Calculated properties

At the hybrid DFT (HSE06) level, the (110) facet of KAt (potassium astatide) (Fm-3m, no. 225) (12.7 Å slab) shows a calculated smallest direct gap of 3.581 eV.
At the DFT (r2SCAN) level, Si substituting for O (6-fold site) in Ba3SrNb2O9 (P-3m1) (1 in 18) shows a lattice constant c of 7.585 Å, a mean distance from the doped site to its 2 nearest neighbours of 2.636 Å and a change in volume per atom of 3.944 %.
According to DFT (r2SCAN), Sc<sub>3</sub>InSi<sub>4</sub>O<sub>14</sub> (R-3m, no. 166) has a volume of 9.3 Å³ per atom.
At the DFT (r2SCAN) level, Pb2Si4CGe5 (R3) shows an energy of formation of 0.34 eV per atom.
At the DFT (PBEsol) level, NaHg<sub>2</sub>GaO<sub>4</sub> (I-42m, no. 121) shows an elastic constant C44 of 27.78 GPa, a Poisson's ratio (Hill average) of 0.412, a longitudinal speed of sound in a polycrystal of 3.607 km/s, a transverse speed of sound in a polycrystal of 1.396 km/s and an elastic Debye temperature of 189.8 K.
According to PET-OMat-S (machine-learned potential), the (110) facet of MnCoGa (I4mm, no. 107) (10.4 Å slab) has a surface energy of 1.33 J/m².
At the DFT (PBEsol) level, the (11-20) surface of Sc2AsSb (R-3m) (3.9 Å film) shows an ionization potential of 4.62 eV.
According to DFT (r2SCAN), an As-for-Se substitution in BaYAgS<sub>2</sub>Se (Cmcm, no. 63) (1 of 6 replaced) has a calculated widest gap near the Fermi level of 1.444 eV and a calculated gap between filled and empty levels of 0.000 eV.
According to DFT (r2SCAN), a neutral Ca-on-Rb antisite in Rb<sub>2</sub>CaNiF<sub>6</sub> (Fm-3m, no. 225) (supercell of 30 atoms) has a mean outward shift of the defect site's first shell of neighbours of -0.161 Å and a largest shift of a host atom of 1.128 Å.
According to r2SCAN+SOC, the (11-20) facet of WC-type ruthenium monoboride (5.7 Å slab) has a density of states within about 0.2 eV of the Fermi level of 0.535 states/eV per atom.
According to MACE-MPA-0 (machine-learned potential), the (100) facet of Ge<sub>2</sub>C (I-4m2, no. 119) (7.0 Å slab) has a surface energy of 0.99 J/m².
At the DFT (r2SCAN) level, Ba<sub>2</sub>IrPdIn<sub>4</sub> (Amm2, no. 38) shows a volume of 26.7 Å³ per atom.